NaFeO2 (P41212): theory against experiment

Lattice constant a. Calculations give 5.538 Å with DFT (r2SCAN), 5.557 Å with DFT (PBEsol) and 5.674 Å with PBE+U. In the lab it is 5.621 Å (γ, 1273 K, neutron powder diffraction) and 5.631 Å (γ, 1373 K, neutron powder diffraction).

Lattice constant c. Calculations give 7.079 Å with DFT (PBEsol), 7.156 Å with DFT (r2SCAN) and 7.207 Å with PBE+U. Experiment gives 7.365 Å (γ, 1273 K, neutron powder diffraction) and 7.377 Å (γ, 1373 K, neutron powder diffraction).

Melting point. Calculations give 1318 K with PET-OMat, by thermodynamic integration, by a universal potential. In the lab it is 1620 K (γ) and 1623 K (tetragonal).